r²SCAN run on orthorhombic Ca1 Ir1 Pt1 Sn4 Sr1 [Amm2, orthorhombic], -1% (001) biaxial strain finished: cell volume per atom = 23.4 Å^3/atom